Simulation summary

DFT (r2SCAN) predicts that Sr16Hf15TeO48 in P1 (elements: Sr and Te) has a ΔE for the lowest-energy Sr↔Te site swap of 1.89 eV.